DFT results

LDA predicts that the (11-20) surface of Ti2GaN (space group R3m) (7.4 Å film) has a work function Φ of 3.33 eV. r2SCAN+rVV10 gives the Au2GaSn2(110) surface (space group Cmc2_1) (8.1 Å film) a work function Φ of 4.32 eV. LDA predicts that a 2D sheet of Ga2S2Te (space group R-3m) (1 layer) has a work function Φ of 5.52 eV. PBEsol gives a (101) film of WGe2 (about 12 Å thick, with Si for the outermost Ge) a work function Φ of 5.06 eV.